DFT results

the reaction SiCl2CH3* → CH3* + SiCl2* on Si/Ti-terminated C54-TiSi2(131) (axes a < b < c) by optB88-vdW//rev-vdW-DF2 (remark: not checked against measurements) -> surface reaction energy ΔE, each adsorbate in its own cell 0.03 eV
Ni(cyclo[C(CHCH3)CHCHCHCH])(EtCp) adsorbed on Ni/Si-terminated NiSi(111) precovered with 1.3 (EtCp) per nm², slab cell with a surface area of 1.54 nm² by r2SCAN+rVV10//rev-vdW-DF2 (remark: the same calculation in rev-vdW-DF2 missed its lab check on clean surfaces) -> energy of formation from Ni(s), CH4(g) and H2(g) 14.30 eV